Calculated properties

crystal  space group  method  result
Cs6CaS4  P63mc  DFT-HSE06  calculated minimum direct energy gap 2.95 eV; calculated band gap including spin-orbit coupling 2.95 eV
RbCdZrF7  Cmcm, no. 63  DFT-HSE06  calculated minimum direct energy gap 7.54 eV; calculated band gap including spin-orbit coupling 7.53 eV
KEuBeF6  P21/m, no. 11  DFT-r2SCAN  calculated minimum direct energy gap 1.02 eV
KSrBe2(BO3)2F  P63/m, no. 176  GW (G0W0@r²SCAN)  calculated minimum direct energy gap 8.47 eV; QP renormalization factor Z_VBM 0.81; Z factor at the conduction band edge 0.88; calculated band gap including spin-orbit coupling 8.26 eV; calculated smallest direct gap including spin–orbit coupling (SOC) 8.47 eV
C4H6ClLiO6  P-1, no. 2  GW (G0W0@r²SCAN)  calculated minimum direct energy gap 9.45 eV; QP renormalization factor Z_VBM 0.82; Z factor at the conduction band edge 0.84
Pb2UO5  C2/c, no. 15  DFT-HSE06  calculated minimum direct energy gap 3.19 eV; calculated band gap including spin-orbit coupling 2.88 eV; calculated smallest direct gap including spin–orbit coupling (SOC) 2.95 eV
CsCo2PdBr8  R-3, no. 148  DFT-HSE06  calculated minimum direct energy gap 1.15 eV
CsKMnBr4  P21/m, no. 11  DFT-HSE06  calculated minimum direct energy gap 4.73 eV